Simulation summary

a collision-limit estimate on ωB97M(2)//PBE0-D3(BJ) gives the gas-phase reaction ZrCl3(OtBu) → ZrCl2(OtBu) + Cl (remark: not checked against measurements) an upper limit of log10 k∞ (k∞ in s⁻¹) at 200 °C of -36.3, an upper limit of log10 k∞ (k∞ in s⁻¹) at 300 °C of -26.9 and an upper limit of log10 k∞ (k∞ in s⁻¹) at 400 °C of -20.4.